We ran PBE0-D3(BJ)/SMD//B3LYP-D4 on the aqueous cleavage of the Si-O bond of SiF-O at a bridgehead of the cage Si(OSiH2O)3SiH (a cluster model of SiO2) by F⁻ (3 further explicit waters, etchant at 1 mol/L, associative path) (remark: this method missed its lab check) and found that its ΔG‡(25 °C, largest rise from reactants or any earlier minimum) is 58.9 kJ/mol and its log₁₀(k_TST/s⁻¹) per bond (25 °C, [etchant] = 1 M) is 2.5.